Within r2SCAN meta-GGA, the (001) surface of Y2O2(SeO3) [P-1] is found to have a semilocal ionisation potential IP = E$_{vac}$ − E$_V$ of 6.05 eV and an EA (semi-local DFT) of 1.57 eV.
cristobalite-like GeSe$_2$ [I$\bar{4}$2d] was studied in HSE06 hybrid DFT, where its computed direct band gap equals 2.71 eV. In the lab, GeSe2 (P21/c) shows a band gap of 2.5 eV (crystalline).
Within an optimally tuned hybrid (PBE-based), Li$_2$Ca$_4$O$_5$ [P$\bar{3}$m1] is found to have a min. direct gap minus E$_g$ (optimally tuned hybrid DFT) of 0.43 eV, an optimally tuned α$_{SR}$ of 29.7 % and a spread of the Wannier function used for tuning of 1.15 Å².
Within r2SCAN meta-GGA, YNi$_4$Zn$_2$ [P4$_2$/mnm] is found to have a net magnetic moment μ of 0.00 μB per atom.
Ti2SnH3 [P4/nmm] was studied in r2SCAN meta-GGA, where its net magnetic moment μ equals 0.00 μB per atom.
Within VASP (PBE, half hole), H3CO–Si–Si–NH2 dimers at +1.8% strain is found to have a Si 2p core-level shift of the left atom of 0.74 eV and a Si 2p binding energy shift of the right atom of 0.54 eV.
Within r2SCAN+rVV10, the (151) facet of Ba-Th-Bi compound BaThBi4 [Cmcm, #63] is found to have a surface energy σ of 0.61 J/m².
Within r2SCAN meta-GGA, Ac$_3$Mg$_2$NbO$_9$ [P$\bar{3}$c1] is found to have a formation energy from the elements of -3.40 eV per atom.
Within VASP (r2SCAN), strained Si:Al ([Al] = 3×10¹⁶ cm⁻³, ε = −0.25%) (remark: the next with an even envelope) is found to have a ΔE to the next level of 11.2 meV.
Pt$_7$Rh$_2$Te$_8$ [R3m] was studied in r2SCAN+rVV10, where its computed band gap E$_g$ equals 0.00 eV.
Within r2SCAN meta-GGA, SrPtP [P2$_1$/c] is found to have a formation energy from the elements of -1.19 eV per atom.
The (012) surface plane of KAu$_3$Sn$_3$ [Pmmn] was studied in r2SCAN meta-GGA, where its surface energy σ equals 0.46 J/m².
Within r2SCAN+rVV10, the (001) surface plane of Ti$_5$Rh$_4$Bi$_2$ [I4/mmm] is found to have a surface energy σ of 0.22 J/m².
The (100) surface plane of Ni$_2$SbTe$_2$ [Amm2] was studied in r2SCAN meta-GGA, where its adsorption energy E$_{ads}$ of C at the r2SCAN level equals 4.49 eV, its DFT-r2SCAN CH$_3$ adsorption energy equals 0.65 eV and its r²SCAN adsorption energy difference ΔE_C − ΔE_CH$_3$ equals 3.84 eV.
Within DFT (PBE), the (10$\bar{1}$4) surface plane of KZrSe$_2$ [R$\bar{3}$m] is found to have a surface energy σ of 0.24 J/m².
The (110) surface plane of ThMg$_2$ [Fd$\bar{3}$m] was studied in DFT (PBE), where its surface energy σ equals 0.99 J/m².
rutile-type ZrO2 [P42/mnm] was studied in r2SCAN+rVV10, where its computed band gap E$_g$ equals 4.12 eV. Experimentally, ZrO2 (phase not stated) has a band gap of 5.8 eV (gate oxide).
Within r2SCAN meta-GGA, LaCoCu$_4$ [Cmmm] is found to have a net magnetic moment μ of 0.00 μB per atom.
TaMoAs2S4 [P2/m] was studied in r2SCAN meta-GGA, where its average volume per atom equals 20.9 Å³ per atom.
Within r2SCAN meta-GGA, the (103) surface of YNi2Si2 [I4/mmm] (no spin) is found to have a vacuum work function of 4.14 eV.
Within optB86b-vdW, scrutinyite (PbO$_2$) is found to have a formation energy from the elements of -0.93 eV per atom. As measured, PbO2 (Pbcn) has a formation enthalpy of -265.77 kJ/mol (α, orthorhombic, 298 K).
rhombohedral NaAsF$_6$ was studied in r2SCAN meta-GGA, where its net magnetic moment μ equals 0.00 μB per atom.
The (01$\bar{1}$2) surface plane of Y$_3$Rh$_2$ [R$\bar{3}$] was studied in r2SCAN+rVV10, where its surface energy σ equals 1.45 J/m².
Within our DFT code (PBE, 216 sites), the VV⁰ defect in cubic SiC with one tin atom in a back position at a strain of (+0.4, −2, −2)% is found to have a spin-Hamiltonian parameter D of 1016 MHz, a transverse ZFS E of 51.1 MHz, a C-13 Fermi contact constant A$_{FC}$ at C1 of 86.6 MHz and an electron–nuclear dipolar coupling b for the ¹³C nucleus at C1 of 18.4 MHz.
Th$_3$ZrS$_4$ [Cmmm] was studied in r2SCAN meta-GGA, where its formation energy from the elements equals -1.90 eV per atom.
Within our DFT code (PBEsol), Ge: germanium with 1 B, 1 Sn and 2 H added, and 3 Ge removed, in charge state −1, structure 0f107a is found to have an energy relative to the initial configuration of -0.79 eV.
Within r2SCAN+rVV10, ZrPtGe [F$\bar{4}$3m] is found to have a net magnetic moment μ of 0.00 μB per atom.
Within RPBE, the (11$\bar{2}$1) surface plane of Y$_3$CuAg$_2$In$_3$ [P$\bar{6}$2m] is found to have an adsorption energy of atomic nitrogen at the GGA-RPBE level of -1.01 eV.
Within VASP (HSE06), H on diamond (111) at +3% strain is found to have an EA of -1.12 eV.
Within RPBE, the (001) surface plane of GdNi$_2$Ge$_2$ [I4/mmm] is found to have an adsorption energy of atomic hydrogen at the GGA-RPBE level of -0.07 eV, a CH$_3$ adsorption energy (RPBE) of 0.69 eV and a difference in adsorption energy (H minus CH$_3$) calculated with the RPBE functional of -0.76 eV.
the H-Si(NH)-Si-OH dimer (applied strain: +0.5%) was studied in VASP (PBE, initial state), where its N 1s XPS peak shift equals -0.29 eV and its Si 2p core-level shift of the left atom equals 0.04 eV.
Within PET-OMat, on slabs that it relaxed and DFT didn't, ScAlF6 [R-3] is found to have a weighted surface energy of the Wulff shape (slabs relaxed by MLIP only) of 0.68 J/m², an A$_{hkl}$/A$_{total}$ of the dominant {hkl} form in the Wulff construction (MLIP-only slab relaxation) of 64 %, an equilibrium morphology flatness (slabs optimized with a machine-learning force field alone) of 1, an elongation of the equilibrium crystal habit, based on surface slabs optimised with a machine-learned potential alone of 1 and a Wulff particle sphericity Ψ (slabs relaxed by MLFF only) of 0.91.